Formula & Symmetry & Case & Functional & Result \\
\hline
Ba3P3O10Cl & Pca21 & - & r²SCAN & P–O nearest-neighbor distance 1.50 Å; Ba–O nearest-neighbor distance 2.69 Å; Ba–Cl nearest-neighbor distance 3.07 Å \\
dibarium trisilicate & P2_1, no. 4 & - & r2SCAN with spin–orbit coupling & valence-band spin-splitting energy 0.00 meV; conduction-band spin splitting Δc 0.00 meV \\
CdCoIO6 & P312 & - & r²SCAN & electric field gradient (EFG) Vzz at cadmium nuclei -4.06 ×10²¹ V/m²; asymmetry parameter of the electric field gradient at Cd 0.00; electric field gradient (EFG) Vzz at cobalt nuclei 0.09 ×10²¹ V/m²; asymmetry parameter of the electric field gradient at Co 0.00; magnitude of e²qQ/h at the Co site 0.915 MHz; highest Co NQR frequency 0.196 MHz \\
HgPdIr2O6 & Cmmm, no. 65 & - & r²SCAN & electron occupation of the 5d subshell per mercury atom 9.9; normalized first moment of the occupied Hg 5d projected density of states about EF -5.92 eV; electron occupation of the 4d subshell per palladium atom 8.5; normalized first moment of the occupied Pd 4d projected density of states about EF -2.49 eV; electron occupation of the 5d subshell per iridium atom 6.7; normalized first moment of the occupied Ir 5d projected density of states about EF -3.38 eV \\
La3NpO7 & P-1, no. 2 & neptunium-237 Mössbauer spectra & r²SCAN & average Mössbauer isomer shift (IS) referenced to NpAl2 -35 mm/s \\
TaRu2 & Pnma, no. 62 & - & r²SCAN & Ta 5d partial density of states at the Fermi level per eV per Ta atom 0.28; Ru 4d partial density of states at the Fermi level per eV per Ru atom 0.68 \\
ZrTaIr2 & Pmma, no. 51 & - & r²SCAN & imaginary part of the interband dielectric function at 3 eV 19; imaginary part of the interband dielectric function at 5 eV 14 \\
KTlMnBr4 & P2_1/m, no. 11 & - & r2SCAN+U+rVV10 & paramagnetic Curie–Weiss temperature -4.8 K \\
Au4GaBi2Sb & P2/m & - & r²SCAN & width of the hyperbolic frequency range 0.00 eV; interband ε2 averaged over 800–2500 nm 68 \\
Sr2MgPt2In3 & Cm & - & r²SCAN & electron occupation of the 5d subshell per platinum atom 9.3; normalized first moment of the occupied Pt 5d projected density of states about EF -3.19 eV; electron occupation of the 5s subshell per indium atom 1.4; normalized first moment of the occupied In 5s projected density of states about EF -5.57 eV; electron occupation of the 5p subshell per indium atom 2.5; normalized first moment of the occupied In 5p projected density of states about EF -2.52 eV \\
K2MgMo2O8·2H2O & P-1, no. 2 & - & r2SCAN shifted to the HSE06 gap & real part of the refractive index at 589 nm with the electric field 4° off the a axis 1.78; principal refractive index at 589 nm (axis inclined 35° to c) 1.79; index of refraction at 24° to the b-axis for a wavelength of 589 nm 1.82 \\
CrPt2Au & P4/mmm, no. 123 & - & r²SCAN & V/N 15.4 Å³ per atom \\
RbTlHg2Se4 & I222 & - & r2SCAN+rVV10 & electron DOS mass mde 0.34 m_0; CB effective density of states at 300 K 4.9e+18 per cm³; energy distance from the lowest conduction band to the next 1.59 eV; effective hole mass 2.2 m_0; density-of-states mass md* for holes 4.3 m_0; effective density of states for holes at T = 300 K 2.2e+20 per cm³ \\
Nb2Te2S & P21/m & - & r²SCAN & imaginary part of the interband dielectric function at 0.5 eV 33; imaginary part of the interband dielectric function at 0.75 eV 14; imaginary part of the interband dielectric function at 1 eV 8.9; imaginary part of the interband dielectric function at 1.25 eV 9.5; imaginary part of the interband dielectric function at 1.5 eV 9.4; imaginary part of the interband dielectric function at 2 eV 11 \\
Ti3Ga2Al & Cmmm, no. 65 & - & r²SCAN & interband ε2 averaged over 800–2500 nm 22 \\
CaV(PO4)2 & C2/m, no. 12 & - & r2SCAN+U & magnitude of e²qQ/h at the V site 6.66 MHz; highest V NQR frequency 1.31 MHz; electric field gradient (EFG) Vzz at phosphorus nuclei -3.19 ×10²¹ V/m²; asymmetry parameter of the electric field gradient at P 0.71 \\
K2TcBrCl5 & I4mm & - & r2SCAN+rVV10 shifted to the HSE06 gap & RI (long-wavelength limit) 1.93; high-frequency relative permittivity 3.72; refractive index at 589 nm 2.02; Δn(λ → ∞) 0.048; optical birefringence at 589 nm 0.067; Vd 13 \\
ZrIrPdZn & I-4m2, no. 119 & - & r²SCAN & bare plasma frequency ωpl 4.83 eV; rms Fermi velocity ⟨v_F²⟩^(1/2) 7.04 ×10⁵ m/s; ρ·λ 15.0 ×10⁻¹⁶ Ω m²; ħω_p,min 2.57 eV; largest intraband plasma frequency 7.53 eV; resistivity scaling figure of merit ρλ for the best axis 6.21 ×10⁻¹⁶ Ω m² \\
Hf2Pd5Pt5 & C2/m, no. 12 & - & r²SCAN & V/N 15.7 Å³ per atom \\
YNiGa3Al & Cmcm, no. 63 & - & r²SCAN & C_abs/V of a small sphere in water (400–700 nm) 12 μm²/μm³; C_abs/V of a small sphere in water (700–1350 nm) 4.4 μm²/μm³ \\
Mg4Pt2Cu & R-3m, no. 166 & - & r²SCAN & N(EF) 0.35 per eV per atom \\
K2Co3F8 & C2/m, no. 12 & - & r2SCAN+U shifted to the HSE06 gap & RI (long-wavelength limit) 1.44; high-frequency relative permittivity 2.07; refractive index at 589 nm 1.45; Δn(λ → ∞) 0.016; optical birefringence at 589 nm 0.017; Vd 75 \\
NaUO2(AsO4) & P-1 & - & r²SCAN & magnitude of e²qQ/h at the As site 17.0 MHz; highest As NQR frequency 9.52 MHz \\
BTe3O3F15 & P6_3/m, no. 176 & - & r2SCAN+rVV10 & mean net atomic charge of B from Bader analysis 2.44 e; mean net atomic charge of Te from Bader analysis 3.83 e; mean net atomic charge of O from Bader analysis -1.38 e; mean net atomic charge of F from Bader analysis -0.65 e \\